With DFT (r2SCAN), we obtain for a niobium-for-silicon substitution (NbSi) in Si₂CN₄ in No. 7 (sublattice concentration 1/8) (remark: doubtful) a largest local spin magnetic moment μ_spin of 0.499 μ_B.
With DFT (r2SCAN), we obtain for a neutral missing molybdenum atom (VMo) (next to 6 Al and 8 Mo) in Mo₄Al₃ in No. 139 (35-atom simulation cell, Al-rich chemical potentials) an E_f of 2.77 eV.
With DFT-LDA, we obtain for a zinc-for-molybdenum substitution (ZnMo) in A15 Mo₃Ge (sublattice concentration 1/24) (remark: doubtful: it includes the strain energy of another functional's geometry) a substitutional energy of 1.61 eV.
Calculations on Li₂AgVS₃Se in No. 8 with DFT (PBEsol) (remark: doubtful) yield a directional harmonic mean hole mass ⟨1/mh*⟩⁻¹ of 1.318 m0.
Calculations on the MgCdZn₂O₄ (100) surface in No. 119 (8.8 Å thin film) with HSEsol yield an electron affinity (EA) of 3.34 eV.
With DFT (r2SCAN), we obtain for the neutral molybdenum self-interstitial (Moᵢ) in Mo₃Se₃I in No. 148 (28 atoms per supercell, pure elements as reference) an E_f of 1.61 eV.
With rev-vdW-DF2, we obtain for SnGe₄Si in No. 1 a mean density of states in a window of roughly ±0.4 eV centred on EF of 0.056 states/eV per atom.
Calculations on a neutral missing tellurium atom (VTe) (site 4 of 7) in Zr₃TiSeTe₇ in No. 156 (supercell of 36 atoms) with HSE06+D3(BJ) yield a mean density of states in a window of roughly ±0.4 eV centred on EF of 0.371 states/eV per atom.
Calculations on the (100) surface of La4Ag3Sn in I4/mmm (8.1 Å film) with hybrid DFT (HSE06) (remark: doubtful: it includes the strain energy of another functional's geometry) yield a surface energy of 0.77 J/m2.
Calculations on a strontium-for-potassium substitution (SrK) (site 3 of 3) in K₃NaZn₂Sn₂ in No. 6 (sublattice concentration 1/12) with DFT (r2SCAN) yield a substitutional energy of -0.38 eV.
Calculations on a selenium-for-chlorine substitution (SeCl) in CsCdCl₂Br in No. 123 (sublattice concentration 1/12) with DFT (PBEsol) yield an a of 5.217 Å, a c-axis lattice parameter of 5.528 Å, a mean dopant–neighbour distance over the 2 closest atoms of 2.628 Å and a volume change per atom of 1.200 %.
Calculations on a neutral missing strontium atom (VSr) (16-fold site) in Sr₂Pd₅P₂ in No. 123 (supercell of 36 atoms) with rev-vdW-DF2 yield a mean density of states in a window of roughly ±0.4 eV centred on EF of 0.443 states/eV per atom.
With DFT (PBEsol), we obtain for the CoIn₂ (101) surface in No. 140 (8.4 Å thin film) an average nearest-neighbour interatomic distance of 2.565 Å, an extent of the slab's atomic coordinates along the surface normal of 6.813 Å and a minimum atomic pair distance r_min of 2.518 Å.
With r²SCAN+D3(BJ), we obtain for zinc tetracyanidoborate in No. 164 a cell volume per atom of 14.9 Å3/atom.
With DFT (r2SCAN), we obtain for a thin film exposing the (100) face of YHfSb (roughly 8 angstroms thick, using the ordered phase's crystallographic axes, outermost yttrium atoms replaced by scandium) an E_vac − EF of 3.91 eV.
With DFT (r2SCAN), we obtain for an indium-for-germanium substitution (InGe) (site 1 of 3) in Ca₂Ir₃NiGe₄ in No. 21 (sublattice concentration 1/12) a substitutional energy of 0.59 eV.
With DFT (r2SCAN), we obtain for a platinum-for-iron substitution (PtFe) (site 1 of 2) in triiron tetraoxide in No. 38 (sublattice concentration 1/18) (remark: doubtful: the result may have an error that comes from the set-up or the analysis) a mean dopant–neighbour distance over the 6 closest atoms of 2.273 Å.
With DFT (PBEsol), we obtain for the neutral carbon interstitial (Cᵢ) in YNi₄Zn₈ in No. 12 (supercell of 26 atoms) a mean density of states in a window of roughly ±0.4 eV centred on EF of 0.470 states/eV per atom.
Calculations on WCo2Ni in I-4m2 with DFT (r2SCAN) yield an a of 3.588 Å and a c-axis lattice parameter of 7.253 Å.
Calculations on Y5InGa2 in Fmmm with MS-B86bl yield a mean density of states in a window of roughly ±0.4 eV centred on EF of 0.943 states/eV per atom.
With DFT (PBEsol), we obtain for a neutral Pt-on-Bi antisite in Sr6PtBi2 in P-62m (27-atom cell) a mean density of states in a window of roughly ±0.4 eV centred on EF of 0.614 states/eV per atom.
Calculations on the UCu₂Ge₂ (100) surface in No. 139 (4.0 Å thin film) with DFT (PBEsol) yield an E_vac − EF of 4.34 eV.
With DFT (r2SCAN), we obtain for Hf₂Ta₆Si₃Ge in No. 5 a cell volume per atom of 16.7 Å3/atom.
With DFT (PBEsol), we obtain for a silicon-for-gallium substitution (SiGa) (site 1 of 5) in SrZn₃Ga₉ in No. 12 (5.56% Si doping) a mean density of states in a window of roughly ±0.4 eV centred on EF of 0.342 states/eV per atom.
Calculations on CaAg₂Sn₂ in No. 69 with hybrid DFT (HSE06) yield a mean density of states in a window of roughly ±0.4 eV centred on EF of 0.315 states/eV per atom.
With mBEEF, we obtain for the CaPdZnGa (112̄0) surface in No. 160 (8.7 Å thin film) (remark: doubtful: it includes the strain energy of another functional's geometry) a surface energy of 1.02 J/m2.
With MACE-MPA-0 (machine-learned potential), we obtain for a neutral missing platinum atom (VPt) (next to 8 Fe and 4 Ni) in Fe₄Pt₃Ni₅ in No. 123 (48 atoms per supercell, pure elements as reference) an E_f of 2.45 eV.
Calculations on YTaAl in No. 129 with hybrid DFT (HSE06) yield a mean density of states in a window of roughly ±0.2 eV centred on EF of 0.429 states/eV per atom.
With hybrid DFT (HSE06), we obtain for the FeCoNi₃ (110) surface in No. 107 (3.5 Å thin film) (remark: doubtful: the cells may be in different spin or electronic states, so their differences needn't come from the stated change) an E_vac − EF of 4.35 eV.
With vdW-DF, we obtain for the (10-10) surface of Y3NiAl3Ge2 in P-62m (6.0 Å film) a mean density of states in a window of roughly ±0.2 eV centred on EF of 0.384 states/eV per atom.
Calculations on CaPtGa in No. 187 with DFT (PBEsol) yield a compression modulus of 73 GPa.
With DFT (PBEsol), we obtain for Ni3Se4O10Cl2 in C2/m (remark: not the ground state) a formation energy per atom of -0.75 eV/atom.